Formula & Space group & Theory & Result \\
\hline
SnCdTl$_{2}$S$_{4}$ & #121 & HSE & computed band gap E$_{g}$ 1.44 eV \\
Ga$_{3}$AgAs$_{2}$Se$_{2}$ & #115 & Boltzmann equation in r2SCAN+rVV10 & off-diagonal share of the lattice thermal conductivity at 300 K from r2SCAN Boltzmann transport 5.74 %; ratio of maximum to minimum directional lattice thermal conductivity at 300 K from the Boltzmann transport equation with the r2SCAN functional 3.51; smallest principal value of the lattice thermal conductivity tensor at 300 K from the Boltzmann transport equation with r²SCAN 0.80 W/(m K); average phonon linewidth-to-frequency ratio at 300 K from the Boltzmann transport equation with r2SCAN 3.10 %; average κ$_{L}$ at 300 K (BTE, r2SCAN) 2.14 W/(m K); mean phonon thermal conductivity κ$_{ph}$ at 300 K and 20 nm grain size calculated using r2SCAN with van der Waals corrections 1.348 W/(m K) \\